{"formula": "ordered SnS0.25Se1.75", "sg": "Cm, #8", "xc": "SCAN", "remark": "doubtful: it includes the strain energy of another functional's geometry", "enthalpy of formation [eV/atom]": -0.4}
{"formula": "BaSrTl4S4", "sg": "P2/m", "xc": "r2SCAN+rVV10+SOC", "remark": "doubtful", "electron effective mass [m₀]": 0.36}
{"formula": "Mo3As", "sg": "Pm-3n, #223", "xc": "r²SCAN", "a-axis lattice constant [Å]": 4.942, "density [g/cm3]": 9.983, "mean distance to the closest neighbouring atom [Å]": 2.544, "average distance between As and its 12 nearest neighbours [Å]": 2.763}
{"formula": "AlBiO3", "sg": "Pcca, #54", "case": "(001) facet, 9.8 Å thick film", "xc": "LDA", "computed minimum direct energy gap [eV]": 2.081}
{"formula": "TiNb6Ga", "sg": "Amm2", "case": "Ta substituting for Ti, 1 in 4", "xc": "r²SCAN", "electronic density of states near the Fermi level (within about 0.4 eV) [states/eV per atom]": 0.981}
{"formula": "TaSc2Ba3O9", "sg": "P-3m1, #164", "case": "Ta_i (q = 0), relative to the pure elements, supercell of 30 atoms", "xc": "r2SCAN+SOC", "formation energy [eV]": 1.2}
{"formula": "ZrICl", "sg": "C2/m, #12", "case": "two-dimensional (2D) nanosheet, 2-layer slab", "xc": "rVV10", "computed Eg [eV]": 0.6}
{"formula": "AlGa8Pd6", "sg": "R-3, #148", "case": "(0001) facet, 10.3 Å thick film", "xc": "HISS", "remark": "doubtful: it includes the strain energy of another functional's geometry", "surface formation energy [J/m^2]": 1.4}